Crystal  Space group  Case  Theory  Remark  Result
wurtzite CdSe  P63mc  Pb at the Cd position (Pb_Cd)  HSE06  -  zero-phonon transition energy for electron capture by the q = +1 defect 0.91 eV; Franck-Condon shift dFC for capture of an electron by a center of charge +1 0.36 eV; average vibrational quantum for electron capture by a centre of charge +1 21 meV; lower bound on the Huang–Rhys factor S for electron capture in charge state +1 17.0; classical energy barrier to non-radiative electron capture by the defect in charge state +1 0.21 eV; PL peak position for radiative electron capture by the +1 charge state 0.55 eV
TiN/o-ZrO2/TiN stack in short circuit ((001)-oriented Pca2_1 film, Ti-terminated (111) electrodes)  -  8 cation planes thick, rock-salt TiN strained to fit the film, abrupt single-domain model, polarization counted from cubic fluorite, with 1/2 O added and 1/2 H added for each outermost cation at its top interface, polarized toward the top interface  RPBE on r2SCAN+rVV10 geometries  not checked against measurements  out-of-plane electric field E_film (negative if opposed to the polarization P) -0.8 MV/cm
bare Pd(111)  -  ordered monolayer of the amine C6H7N (R-NH2 → RNH2*, R = phenyl), 5.09 molecules per nm², 2 per cell  BEEF-vdW on rev-vdW-DF2 geometries  this kind of calculation missed its lab check; r2SCAN+rVV10's magnetism here may be an artefact; such changes were mostly too negative; not every molecule is bonded to the surface; without spin, though the layer may be magnetic  ΔΦ -1.68 eV
α-cristobalite SiO2(101) with 2.4 OSiMe3 and 2.4 OH per nm²  -  surface C atom (bonded to 3 H, and to S of the adsorbate; 0.8 Å below the adsorbate-free surface's top heavy atom) beside reacted SO2 (turned into CH3O2S (with CH3 from the slab, on Si)), coverage 0.61 per nm²  PBEsol ΔSCF on r2SCAN+rVV10 geometries  its lab check passed, but had no case like this; one of several forms of this termination; other products may be lower  C 1s BE (vs. E_vac of the adsorbate-free surface, one-point calibration to experiment) 289.63 eV
alpha-Al2O3  R-3c  Be at the Al position (Be_Al), charge 0, spin 1/2, about C1 symmetry, nucleus: Al with 6 O at 1.85 to 1.96 Å, 1.9 Å from the atom with the most spin  DD-PBE0 on HSE06 geometries  the isotropic part lacks core polarization  isotropic component of the aluminum-27 hyperfine interaction -19.0 MHz; axial part b of the aluminum-27 hyperfine interaction (A∥ = A_iso + 2b) 1.10 MHz
slab model of the monoclinic HfO2 (-111) surface (P21/c, free-standing, 6 cation layers)  -  Hf-site Ca doping in the second metal layer, 1 Ca and 1 vacant O site per 44 Å² of film, uncapped  one-shot HSE06 on r2SCAN+rVV10 orbitals and geometries  not checked against measurements; includes a move of the O vacancy to the surface; the k-mesh can miss a band edge  electron affinity of the surface near the dopants 1.69 eV
monoclinic HfO2  -  Ta–S defect pair (Ta_Hf–S_O), charge +1, on the O site with 3 Hf at 2.04 to 2.14 Å, atom: Hf with 6 O at 2.03 to 2.25 Å and 1 S at 2.55 Å, 2.6 Å from the defect  r2SCAN  -  ground-state q_Bader(Hf) 2.59 e; Hf Bader charge variation ΔQ with respect to the perfect lattice -0.06 e
CCCHCHCC adsorbed on Si/Ti-terminated Ti5Si3(0001)  -  -  RPBE//rev-vdW-DF2  the same calculation in rev-vdW-DF2 missed its lab check; the program warned about an electronic state  formation energy ΔEf with respect to gaseous CH4 and H2 8.64 eV
amorphous As2Se3  -  reaction As-Se + NH3 → As-NH2 + H-Se of one molecule with one As-Se bond, at one 2.43 Å bond picked for a low transition state and for a low product, with the attacked As bonded to 3 Se, and the leaving Se to 2 As at an angle of 91° to the bond  r2SCAN on r2SCAN+rVV10 geometries  not checked against measurements; a learned potential made the glass  insertion energy of the intact molecule from the gas phase to a site beside the bond in the empty glass 0.00 eV
reaction Rh(acac)(cod)* → Rh(cyclo[CCH2CH2CHCHCH2CH2CH])(acac)* + H* on Rh(211) precovered with 7.9 NH per nm²  -  1.78 nm² cell, acac: acetylacetonate, cod: 1,5-cyclooctadiene  harmonic transition-state theory on rev-vdW-DF2  this method missed its lab check on clean surfaces' barriers; the surface itself rearranges; the layer rearranges into a higher form than its reference, and a lower one may exist; may be too fast, as any rise to the separated fragments isn't counted  log10 of the forward rate coefficient in s⁻¹ at 200 °C 0.6; log10 of the forward rate coefficient in s⁻¹ at 300 °C 2.7; log10 of the forward rate coefficient in s⁻¹ at 400 °C 4.2
In-for-Si substitution near the Si3N4/Si(001) interface  -  3.9 angstroms inside the silicon from interface 1  TASK  one site in one model; a metastable level in HSE06; the same calculation in HSE06 missed its lab check  thermodynamic charge-state transition energy (0/-1) from the top of the silicon valence band 0.05 eV
(2×1)-reconstructed Ge(100) surface with each dimer atom capped by a single H  -  band of the C-H stretch of CH2 bonded to C and N (the higher in wavenumber of 2 such; one mode per cell) at the reacting site after the step Ge-H* + Hf(NEtMe)4 → Ge-NEtMe* + HfH(NEtMe)3, cell area 1.3 nm²  r2SCAN+rVV10  the product may have lower forms  mean bond length ⟨r⟩ of the stretching bonds 1.099 Å; interatomic force constant along the bond axis, from the Cartesian Hessian 27.8 eV/Å²
alpha-BeO  -  vacancy–Ni defect pair (V_Be–Ni_Be), at the global minimum of its migration energy profile  r2SCAN  a rival form or path lies close; the supercell may bias an open shell's anisotropy; not checked against measurements  minimum principal component of the elastic dipole tensor, charge state -2, Fermi level at the valence band maximum (positive for expansion) 9.5 eV; P2 (principal elastic dipole components ordered P1 ≤ P2 ≤ P3, positive = expansive), q = -2, EF = E_VBM 14.1 eV; elastic dipole tensor, max. principal value (q = -2, EF at VBM, > 0 for expansion) 25.7 eV
diamond(100)-(2×1), with one H on each dimer atom, after replacing 1.0 H per nm² by F  -  1.01 nm² cell  r2SCAN+rVV10  this method missed its lab check on level shifts  E_VBM − E_vac for the upper half of the slab -4.68 eV; LUMO level of the upper half of the slab relative to vacuum -0.46 eV
the reaction Mo(CH2CHCH2)Cp(CO)2* → Mo(CH2CHCH2)Cp(CO)* + CO* on Mo(111)  -  -  optB88-vdW//rev-vdW-DF2  this method puts whole depositions too far uphill; an adsorbate's ring lies on the surface, and has nearly left its metal  ΔE_rxn (species adsorbed separately) -0.41 eV
4H-SiC  P63mc  vanadium (V, which isn't a vacancy) on Si's site next to a vacancy of Si, on the hexagonal site of Si and the quasi-cubic site of Si, net spin 1 μB at charge 0 and 2 μB at charge -1  DD-r2SCAN  the same atoms are lower as another defect; the spin is unsure; may be a broken-symmetry spin state  offset ΔQ of the potential energy curve minima for charge states 0 and -1 0.70 amu^½ Å; peak atomic displacement for the 0/-1 charge-state pair 0.07 Å
tetragonal GeO2  -  Zn at the Ge position (Zn_Ge), charge -1, spin 1/2, about D2h symmetry, nucleus: Ge with 6 O at 1.87 to 1.92 Å, 3.42 Å from the atom with the most spin, mean of 4 alike  HSE06  the isotropic part lacks core polarization  isotropic hyperfine coupling A_iso of the ⁷³Ge nucleus 4.70 MHz; b(⁷³Ge) (hyperfine tensor with A∥ = a + 2b) -0.18 MHz
gaseous TeBr  -  name: tellurium monobromide  binary-encounter-Bethe (BEB) theory on G0W0 levels//ωB97X-D3(BJ)  not checked against measurements  electron energy at the ionization cross section maximum 53 eV
the reaction Ir(CF3C(O)CC(CF3)O)* → Ir* + CF3C(O)CC(CF3)O* on Ir(100)  -  -  rev-vdW-DF2  -  dTS(Ir-O), breaking bond 2.90 Å; magnitude of the TS imaginary frequency with the slab atoms held fixed 119 1/cm; q_ads(TS), net Bader charge -0.80 e; zero-point energy contribution to the forward activation barrier -0.01 eV
clean Cu2O(111) surface  -  reaction CuCl(PMe3)* + PMe3(g) → CuCl(PMe3)2* at a top Cu atom (originally bonded to 1 O), 1.24 nm² surface cell  HSE06-D3(BJ)//r2SCAN+rVV10  not checked against measurements; a state may be metastable; its electronic state is in doubt  ΔE of ligand uptake -1.23 eV
Ta-O scission by HO2⁻(aq) (no O-O scission in the anion, Ta2O5 modeled as the cluster TaO(OH)2-OTaO(OH)2)  -  3 additional explicit H₂O, etchant at 1 mol L⁻¹, path starting with binding of the new group at the metal center  PBE0-D3(BJ)/SMD//B3LYP-D4  this method missed its lab check; in ωB97M-V/SMD it lies below a neighboring minimum, so is no barrier from that side; includes the metal's uptake of water; the metal may hold too few waters; forms with a further bridge, which can be much lower, were left out  G(TS3, H transfer) − G(isolated reactants) at 25 °C -131.4 kJ/mol
hexafluoroacetylacetone (enol) adsorbed on bare bixbyite In2O3(111)  -  intact molecule, surface coverage 0.56 nm^-2  r2SCAN+rVV10  -  min. d(O–In), adsorbate O to surface In 2.22 Å; min. d(C–O), adsorbate C to surface O 1.41 Å
Al3Sc  Pm-3m  L1_2, strain applied along the (111) plane normal, no lateral relaxation  RPBE  -  σ_true at 18% tensile strain 13.4 GPa; σ_true at 21% tensile strain 13.5 GPa; σ_true at 24% tensile strain 13.4 GPa; σ_true at 27% tensile strain 13.3 GPa; σ_true at 30% tensile strain 13.2 GPa
tetragonal O3SrTi  I4/mcm  Ru at the Ti position (Ru_Ti), total spin moment of 2 μB in the 0 charge state and 1 μB in the -1 charge state  HSE06  depends on the cell's size; may include a distortion of the host itself  (0/1-) charge transition level above the VBM 2.33 eV; (0/1-) charge transition level below the CBM 1.02 eV
W-O scission by HOAc (aqueous, WO3 modeled as the cluster WO2(OH)-OWO2OH)  -  3 additional explicit H₂O, etchant at 1 mol L⁻¹, path starting with binding of the new group at the metal center  ωB97M-V/SMD//B3LYP-D4  this method missed its lab check; includes the metal's uptake of water; the metal may hold too few waters; forms with a further bridge, which can be much lower, were left out  relative electronic energy of TS1 (W–O bond forming, separated reactants = 0) -104.6 kJ/mol; ΔE_elec of Int1 (incoming non-aqua ligand coordinated to the metal, bond not yet cleaved) relative to infinitely separated reactants -128.3 kJ/mol; ΔE_elec of the H-transfer transition state TS2 vs. separated reactants -100.9 kJ/mol; electronic energy change from separated reactants to the second intermediate, in which the metal has gained a ligand other than water and the bond is still intact -106.3 kJ/mol; ΔE(TS3, W–O cleavage) relative to isolated reactants -77.1 kJ/mol
Ru  P63/mmc  substitutional Al-P pair (both on Ru sites), supercell, N_sites = 96  PBEsol on rescaled r2SCAN geometries  the same calculation in r2SCAN missed its lab check on indium's pairs in Cu and Ag; the interaction reaches far, so further shells and periodic images may matter  maximum binding energy among the configurations examined (attraction positive) 0.143 eV
amorphous Ga-Zn-O with Ga:Zn = 2:1  -  O atom (neighbours Ga at 1.85 Å (which has 4 O), Ga at 1.88 Å (4 O), Zn at 1.97 Å (4 O)), quenched structure 8 without defects, reorganized into a lower-energy form, spectrum broadened by 1 eV, energy scale aligned using the measured ZnO peak  LAK with a full core hole on r2SCAN geometries  not checked against measurements; a learned potential made the glass  σ_abs at the only O K-edge peak 1.33 Mb
vacancy-compensated Zn-doped Hf0.5Zr0.5O2 in the antipolar Pbca structure, 3.12% Zn on cation sites, 1.56% V_O on O sites  -  Zr16Hf15ZnO63 SQS supercell, one configuration, matched to the polar phase's (001) plane at 0% biaxial strain, own lowest-energy orientation  PBEsol  not checked against measurements  film energy relative to the polar orthorhombic phase (Pca2_1) film -8.1 meV per formula unit
Si-I  -  Se–Sb defect pair (Se_Si–Sb_Si), charge 0, spin 1/2, about C3v symmetry, nucleus: Si with 4 Si at 2.35 to 2.36 Å, 3.86 Å from the atom with the most spin, mean of 3 alike  r2SCAN on HSE06 geometries  probably depends on the cell's size; the isotropic part lacks core polarization  isotropic hyperfine constant a(²⁹Si) -13.9 MHz; ²⁹Si dipolar hyperfine coupling T (A∥ = a_iso + 2T) -0.89 MHz
an extra Na atom in amorphous Ti38B25N37  -  relaxed from the largest voids, mean over sites  r2SCAN  this method missed its lab check; a learned potential made the glass; other atoms move most in some hops; single hops understate the barrier to diffusion  Em of the easiest single hop 2.01 eV; transition-state solution energy for the easiest hop, relative to bulk sodium 2.46 eV
arsenic vacancy with an added fluorine atom near the interface of Al2O3 deposited on cation-terminated In0.5Ga0.5As(001)  -  d = 2.0 Å into In0.5Ga0.5As, measured from interface 1 (Al2O3 on the upper, cation-terminated (001) face of In0.5Ga0.5As)  r2SCAN  one site in one model; includes a wider rearrangement of the stack; not checked against measurements  binding energy of F relative to an interstitial F 6.6 Å into the In0.5Ga0.5As, EF at the VBM of In0.5Ga0.5As (positive = bound) 1.50 eV; F trapping energy relative to the F interstitial 6.6 Å into In0.5Ga0.5As (positive = bound), EF at the gap center of In0.5Ga0.5As 1.50 eV; ΔEb (positive if bound) with respect to F_i 6.6 Å deep in the In0.5Ga0.5As, EF = E_CBM(In0.5Ga0.5As) 1.50 eV
monoclinic ZrO2  P21/c  S on O's site, charge +3, spin 1/2, on the O site with 3 Zr at a mean 2.09 Å, about C1 symmetry, nucleus: O with 4 Zr at 2.07 to 2.30 Å, 2.61 Å from the atom with the most spin  PBEsol on HSE06 geometries  this charge is never the stable one  ¹⁷O Fermi contact term -4.46 MHz; anisotropic part b of the ¹⁷O hyperfine interaction (A∥ = a_iso + 2b) -3.10 MHz; oxygen-17 quadrupole coupling constant (QCC) -1.23 MHz; N↑ − N↓ in the atom's Voronoi cell 0.020 electrons